Simulation summary

We ran DFT (r2SCAN) on BMoTi (Cmcm, orthorhombic) and found that its ρ(300 K) for 8 nm × 8 nm wire from r2SCAN is 14.7 micro-ohm cm.